Crystal, Space group, System, Functional, Remark, Result
interstitial P in amorphous Ta50N32O18, -, "largest interstitial voids as initial sites, relaxed, arithmetic mean over sites", DFT-r2SCAN, a learned potential made the glass, q_Bader(P) at the energy minimum -1.32 e; atoms-in-molecules (AIM) volume of P at its stable site 20.3 Å^3; μ(P) at the equilibrium site 0 Bohr magnetons; d_NN of P at its relaxed site 2.40 Å
Rh, Fm-3m, "cleavage along a (111) plane doped with P at Rh sites, P at the cleaved surface after relaxation, P areal density 4.0 nm⁻², i.e. 1 per 4 in-plane primitive cells, uncharged cell, interlayer spacing 2.19 Å at the cut", DFT-r2SCAN, -, P Bader charge 0.01 e; nearest P–Rh separation 2.335 Å; height h_P above the highest host surface atom -0.18 Å
MoN, Pnma, "P_i migration, at rest P takes a site of N and pushes that atom out, at the highest saddle for diffusion in three dimensions, P next to 1 N, host Mo displaced off the lattice sites", DFT-r2SCAN, -, P Bader charge 0.50 e; V_Bader(P) 10.7 Å^3
β-Si3N4, -, "P-for-Si substitution neighboring a Hf-for-Si substitution, charge +1, atom: P with 4 N at 1.60 to 1.66 Å, part of the defect", DFT-r2SCAN, -, QTAIM atomic charge of P in the ground state 3.49 e
clean C54 TiSi2(001) surface, -, "P atom (bonded to 3 Cl, and to Ti of the surface) of intact adsorbed PCl3, θ = 0.64 nm⁻²", r²SCAN on r²SCAN+rVV10 geometries, "the thin slab distorts; the surface is metastable, as it has a lower form; at best metastable, as a reacted form is lower", Q_Bader of P (ground state) 1.22 e; Bader charge of P with the core hole (hole charge included) 0.35 e; Bader electrons gained by the adsorbate upon core-hole creation (overestimates the charge transfer) 1.09
substitutional P on the Ta site in amorphous Ta75Si25, -, mean value over the sites sampled, DFT-r2SCAN, a learned potential made the glass, net Bader charge of P -1.41 e; atomic volume of P from Bader analysis 17.8 Å^3; magnetic moment of P 0 Bohr magnetons; shortest interatomic distance from P 2.42 Å
WC, P-6m2, "interstitial P, most stable configuration, P on the site of a displaced C atom, 6 W and 9 C neighboring P, host C left off lattice positions", DFT-r2SCAN, -, P Bader charge -0.87 e; V_Bader(P) 12.6 Å^3